First-principles data

Ba₂Cu₂Al in No. 166 was studied in r2SCAN+rVV10, where its magnetic moment equals 0.07 μB/atom.